Calculated properties

compound; case; functional; remark; result
bare Ru(0001) slab; "reaction Hf(OtBu)4 → Hf(OtBu)3* + OtBu* (Hf(OtBu)4 = tetrakis(tert-butoxo)hafnium) at a full inhibitor layer of pyridine (bound by pyridine → pyridine*; 2.5 per nm²), less one molecule per cell,, supercell area of 1.57 nm²"; optB88-vdW//r²SCAN+rVV10; "not checked against measurements; from a constrained structure, not a true saddle"; "transition-state energy referenced to the reactants at infinite separation -0.28 eV; activation energy from the adsorbed state 0.95 eV; inhibitor-induced shift in transition-state energy (inhibited minus uninhibited surface, each at its best site) 1.65 eV"
clean (100)-oriented TiN surface; "reaction Zr(NMe2)4 → C8H23N4Zr* + H* (by C-H scission, on the surface's metal atoms; Zr(NMe2)4 = tetrakis(dimethylamido)zirconium) at a full inhibitor layer of bis(dimethylamino)dimethylsilane (bound by SiMe2(NMe2)2 → SiC4H12N* + C2H6N*; 1.1 per nm²), less one molecule per cell,, supercell area of 1.78 nm²"; r²SCAN+rVV10; "not checked against measurements; its electronic state is in doubt"; "transition-state energy referenced to the reactants at infinite separation -1.89 eV; activation energy from the adsorbed state 1.33 eV; inhibitor-induced shift in transition-state energy (inhibited minus uninhibited surface, each at its best site) 0.40 eV; reaction energy from the separated reactants to the adsorbed products -2.76 eV"
amorphous HfO2 with 6.7 OH per nm²; "reaction O-H* + Ru(tmm)(CO)3 → O-Ru(CO)3(tmm·H)* (Ru(tmm)(CO)3 = tricarbonyl(trimethylenemethane)ruthenium) at a full inhibitor layer of aniline (bound by aniline + OH* → C6H6N* + H2O; 4.2 per nm²), less one molecule per cell,, 1.19 nm² cell"; HSE06-D3(BJ)//r²SCAN+rVV10; "not checked against measurements; one patch of a glass that a learned potential made"; "transition-state energy referenced to the reactants at infinite separation 2.61 eV; activation energy from the adsorbed state 3.15 eV; inhibitor-induced shift in transition-state energy (inhibited minus uninhibited surface, each at its best site) 2.22 eV; reaction energy from the separated reactants to the adsorbed products 1.30 eV"
amorphous Si3N4, surface groups: 4.3 NH2/nm² + 4.3 NH/nm²; "reaction N-H* + Mo(NtBu)2(NMe2)2 → N-Mo(NtBu)2(NMe2)* + HNMe2 (Mo(NtBu)2(NMe2)2 = bis(tert-butylimido)bis(dimethylamido)molybdenum) at a full inhibitor layer of acetylacetone (enol) (bound by Hacac + NH2* → C5H7O2* + NH3; 3.4 per nm²), supercell area of 1.16 nm²"; HSE06-D3(BJ)//r²SCAN+rVV10; "not checked against measurements; from a constrained structure, not a true saddle; its edge-sharing tetrahedra may be unusually reactive; one patch of a glass that a learned potential made; the slab has a lower form"; "transition-state energy referenced to the reactants at infinite separation 6.74 eV; inhibitor-induced shift in transition-state energy (inhibited minus uninhibited surface, each at its best site) 7.24 eV"
bare W(110) slab; "reaction HfCp(OMe)3 → Hf(C5H5)(OMe)2* + OMe* (HfCp(OMe)3 = (cyclopentadienyl)trimethoxohafnium) at a full inhibitor layer of (dimethylamino)trimethylsilane (bound by SiMe3(NMe2) → SiC5H14N* + ½ H2; 2.0 per nm²), supercell area of 1.48 nm²"; r²SCAN+rVV10; "not checked against measurements; from a constrained structure, not a true saddle; its electronic state is in doubt; the inhibitors move aside, over an unknown barrier"; "transition-state energy referenced to the reactants at infinite separation 1.35 eV; activation energy from the adsorbed state 2.05 eV; inhibitor-induced shift in transition-state energy (inhibited minus uninhibited surface, each at its best site) 4.66 eV"
amorphous SiO2; reaction Si-O + NH3 → Si-NH2 + H-O of one molecule with one Si-O bond, at one 1.63 Å bond picked as typical, with the attacked Si bonded to 4 O, and the leaving O to 2 Si at an angle of 126° to the bond; r²SCAN+rVV10; "barely checked against measurements; a learned potential made the glass; probably about 0.2 eV too low, to judge by coupled cluster on molecules"; energy of the activated complex relative to the free gas and the bare glass 1.68 eV
amorphous Al2O3 with 7.2 OH per nm²; "reaction [C2H3O2]* + MoCp2H2 → H* + [C2H3O2]MoH(C5H5)2* (MoCp2H2 = bis(cyclopentadienyl)dihydridomolybdenum) at a full inhibitor layer of acetic acid (bound by AcOH + OH* → C2H3O2* + H2O; 5.4 per nm²), less one molecule per cell,, 1.11 nm² cell"; optB88-vdW//r²SCAN+rVV10; "not checked against measurements; from a constrained structure, not a true saddle; one patch of a glass that a learned potential made; the reference layer relaxed to a lower form; the slab has a lower form"; "transition-state energy referenced to the reactants at infinite separation 1.06 eV; activation energy from the adsorbed state 2.04 eV"
bare Cu(111); "reaction RuCp2 → C10H9Ru* + H* (by C-H scission; RuCp2 = bis(cyclopentadienyl)ruthenium) at a full inhibitor layer of acetic acid (bound by AcOH → C2H3O2* + ½ H2; 6.7 per nm²), less one molecule per cell,, 1.48 nm² cell"; r²SCAN+rVV10; "not checked against measurements; an unconfirmed saddle; the inhibitors move aside, over an unknown barrier"; "transition-state energy referenced to the reactants at infinite separation 1.74 eV; activation energy from the adsorbed state 2.38 eV; inhibitor-induced shift in transition-state energy (inhibited minus uninhibited surface, each at its best site) 1.52 eV"